Formula & Symmetry & System & Method & Remark & Result \\
\hline
GaN & - & Ga on the N site, charge +1, spin 3/2, about C3v symmetry, nucleus: Ga with 4 Ga at 2.33 to 2.34 Å, part of the defect and with the most spin & PBEsol on HSE06 geometries & - & ⁶⁹Ga quadrupolar coupling constant C$_{Q}$ -0.27 MHz; atomic spin population (Voronoi partitioning) 0.990 electrons \\
monoclinic Ga$_{2}$O$_{3}$ & - & complex of a N substitutional on O and an O vacancy defect, charge +2, spin 1/2, on the O site with 4 Ga at a mean 2.01 Å and the O site with 3 Ga at a mean 1.87 Å, about C1 symmetry, nucleus: Ga with 4 O at 1.85 to 2.08 Å and 1 N at 1.93 Å, 1.93 Å from the atom with the most spin & HSE06 & - & ⁶⁹Ga quadrupolar coupling constant C$_{Q}$ 29.1 MHz; asymmetry parameter of the electric-field-gradient (EFG) tensor 0.77; atomic spin population (Voronoi partitioning) -0.003 electrons; integrated s spin density inside the atomic PAW sphere -0.007 electrons; p-orbital spin population in the atom's PAW sphere -0.007 electrons; d-orbital spin population in the atom's PAW sphere 0.006 electrons \\
InGaZnO4 & P2/m & Si on Ga's site next to interstitial F, Ga and Zn ordered in rows, charge +1, spin 1/2, about C1 symmetry, nucleus: Ga with 4 O at 1.82 to 1.86 Å, 1.82 Å from the atom with the most spin & PBEsol on HSE06 geometries & a lower, rearranged state exists & ⁶⁹Ga quadrupolar coupling constant C$_{Q}$ -16.1 MHz; atomic spin population (Voronoi partitioning) -0.005 electrons \\